First-principles data

At the r2SCAN+rVV10 level, NiCp2 adsorbed on bare CoSi2(111), ending in a Si-Co-Si trilayer (non-dissociative adsorption, θ = 0.91 nm⁻²) (remark: partly dissociated, with a bond stretched by over 18%) shows a closest bonding distance of adsorbate Ni to surface Co of 2.77 Å, a closest bonding distance of adsorbate Ni to surface Si of 2.30 Å, a closest bonding distance of adsorbate C to surface Co of 2.19 Å, a closest bonding distance of adsorbate C to surface Si of 2.00 Å, a closest bonding distance of adsorbate H to surface Co of 1.71 Å and a largest Ni-C bond length change, adsorbed minus free molecule of 1.988 Å.
According to HSE06 + Boltzmann transport with a constant mean free path, LuPdAl [P-62m] (structure optimized with r2SCAN) (remark: the same calculation in r2SCAN missed its lab check; so anisotropic that a polycrystal's value can lie far from the mean) has an apparent charge-carrier density from the modulus of the mean Hall constant at 295 K of 9.29 ×10²² cm⁻³ and a Hall mobility per nanometre of carrier mean free path (T = 295 K) of 0.546 cm² V⁻¹ s⁻¹.